formula  functional  result
F-43m AlP(110) on F-43m CdTe(110)  r2SCAN+rVV10  work of separation 0.564 J/m²; shortest distance across 2.48 Å; interface dipole 0.579 eV
film of sodium azide (01-12) on hafnium oxide (010) (Pbca)  r2SCAN+rVV10  work of separation 1.08 J/m²; shortest distance across 2.14 Å; interface dipole -2.03 eV
film of Ba3SnO (110) on cubic tantalum nitride (100)  r2SCAN+rVV10  work of separation 0.765 J/m²; shortest distance across 2.73 Å; contact potential -1.34 eV
film of lanthanum yttrium oxide (110) on strontium zinc oxide (001)  r2SCAN+rVV10  work of separation 1.60 J/m²; shortest distance across 2.11 Å; interface dipole -1.95 eV